Simulation summary

With DFT (LDA), we obtain for the (111) surface of L12 TiPt3 in Pm-3m (9.0 Å film) a density of states within about 0.2 eV of the Fermi energy of 0.497 states/eV per atom.